According to DFT-HSE06, CaB2O4 (I4/m) has an effective mass of electrons of 0.88 mₑ.

According to DFT-PBEsol, PtPd2Cu9 (No. 123) (-2% [100] uniaxial strain) has a calculated energy band gap of 0.0 eV.